Simulation summary

| crystal | symmetry | case | theory | remark | result |
|---|---|---|---|---|---|
| diamond cubic Si | - | C-F pair (C_Si–F_i) | HSE06 hybrid DFT | - | total magnetic moment in charge state +1 0 μ_B; total magnetic moment in charge state -1 0 μ_B |
| delta′-SrSiO3 | P2_1/c | O vacancy, site multiplicity 4, Wyckoff letter e, coordinates 0.4 0.63 0.55 | r2SCAN with HSE06 band edges | further charges may be stable | charge-state transition level (+2/0) referenced to the VBM 3.55 eV; charge-state transition level (+2/0) under the CBM 2.96 eV |
| wurtzite GaN | P63mc | Mg on Ga's site next to Si on Ga's site | r2SCAN meta-GGA | - | Eb ((Mg_Ga-Si_Ga)^{0} from Mg_Ga^{-1} + Si_Ga^{+1}, energy cost of separating the pair) 0.56 eV |
| Y4GaCBi(110) | Cmcm | top layer Ga, then Y | r2SCAN meta-GGA | - | WF 3.72 eV |
| ferroelectric orthorhombic HfO2 | - | Hf-site Ta | r2SCAN meta-GGA | - | metastable charge-state transition level (−1/−2) referenced to the VBM 4.56 eV |
| zinc-blende ZnSe | - | migration of the Ru interstitial, doubly positive | RPA+ on r2SCAN's orbitals | The program warned of excitonic_instability at the lowest form or on the highest hop, so an electronic state may not be the lowest; At the highest saddle the closed shell isn't the lowest electronic state; If the spin changes on the way, to 2 unpaired electrons, the barrier in r2SCAN in the smaller cell could be as low as 1.50 eV; If the spin changes on the way, to 4 unpaired electrons, the barrier in r2SCAN could be as low as 1.34 eV; r2SCAN's gap at that k-point is only 0.46 eV in one structure, and the RPA is unsure at small gaps; this method missed its lab check | 3D migration barrier 2.45 eV |
| InGaN2 | Pmc2_1 | N on the In site, Δμ from equilibrium with the host's decomposition products | r2SCAN with HSE06 band edges | - | defect formation energy at the valence band maximum (q = +2) 4.52 eV; defect formation energy at the valence band maximum (q = +1) 5.59 eV; defect formation energy at the valence band maximum (q = 0) 6.17 eV; defect formation energy at the valence band maximum (q = -1) 7.95 eV |
| V9Te8(100) | P1 | top layer 2 Te, then V | r2SCAN meta-GGA | - | average surface formation energy 0.27 J/m2; isotropic part of the mean tensile surface stress 0.4 N/m |
| LuCuS2(10-12) | P3m1 | top layer S, then Cu, from the bulk band edges | r2SCAN meta-GGA | - | ionisation energy 4.87 eV |
| Zn3GaAlSe6 | R3 | self-trapped hole (STH) | r2SCAN meta-GGA | - | trapping energy 0.05 eV; height of the level above the top of the valence band 0.51 eV; structural distortion energy ΔE_dist 0.46 eV |
| BaMnP2O7 | P-1 | - | r2SCAN+U | - | formation enthalpy -2.80 eV/atom |
| KNaSmTaO5 | P4/nmm | O-site F, Wyckoff position 8j (0.02, 0.02, 0.67), chemical potential limit giving the lowest defect formation energy | r2SCAN with HSE06 band edges | further charges may be stable | defect formation energy at the valence band maximum (q = +1) -3.12 eV; defect formation energy at the valence band maximum (q = 0) 1.26 eV; defect formation energy at the valence band maximum (q = -1) 6.42 eV |
| Hf2TeS6 | C2/m | F on S's site, site 4i at 0.49 0 0.74, in the growth that favours it most | r2SCAN+rVV10 with HSE06 band edges | further charges may be stable | defect formation energy at the valence band maximum (q = +1) -0.05 eV; defect formation energy at the valence band maximum (q = -1) 2.17 eV |
| YSc4Al5 | P4/mmm | neutral Al vacancy, 2h position, fractional coordinates 0.5, 0.5, 0.11, under aluminum-rich conditions | r2SCAN meta-GGA | - | formation energy without structural relaxation 1.53 eV; change in net magnetisation 0.0 μ_B |
| Pd2ZrGa(100) | Fm-3m | top layer half a plane of Pd, then ZrGa | r2SCAN meta-GGA | - | change in distance of the outermost Pd atoms from the slab midplane on relaxation -0.26 Å |
| X2 phase Y2SiO5 | - | O-site Cl, 8f site at (0.09, 0.5, 0.14) | HSE06 hybrid DFT | - | charge-state transition level (+1/−1) referenced to the VBM 4.70 eV; charge-state transition level (+1/−1) under the CBM 1.80 eV |